First-principles data

When the etch reaction ZnO(s) + 2 CH3OH(g) → Zn(OCH3)2(g) + H2O(g) of crystalline ZnO [P63mc] is calculated with r2SCAN+rVV10, the overall energy of reaction per atom etched is 2.22 eV.

We ran r2SCAN+rVV10 on the reaction [C6H13S]* + MoCl5 → Cl* + [C6H13S]MoCl4 at a full inhibitor layer of hexanethiol (bound by HexSH + OH* → C6H13S* + H2O; 4.5 per nm²), less one molecule per cell, on amorphous Al2O3 with 7.2 OH per nm² (1.11 nm² cell) (remark: not checked against measurements; a higher saddle may lie on the way; from a constrained structure, not a true saddle; one patch of a glass that a learned potential made; the products lie above the transition state; the slab has a lower form; the top may be a constrained point on the way into the layer) and found that its ETS relative to the separated reactants is -0.70 eV.

When a F_O center in ferroelectric orthorhombic HfO2 (charge 0, spin 1/2, on the O site with 3 Hf at a mean 2.10 Å, about C1 symmetry, nucleus: O with 3 Hf at 2.03 to 2.17 Å, 2.17 Å from the atom with the most spin) is calculated with r2SCAN on HSE06 geometries (remark: this charge is never the stable one; the electron may be partly the host's own), the quadrupolar coupling constant χ of oxygen-17 is 1.78 MHz and the local spin population from Voronoi analysis is 0.069 electrons.

When the gas-phase reaction CH2FCHF⁻ (weakly bound complex) → CH2FCF + H⁻ (parent molecule: 1,2-difluoroethyl radical) is calculated with ωB97M-V//ωB97X-D3(BJ) (remark: not checked against measurements), the fragmentation energy at 0 K is 5.09 eV.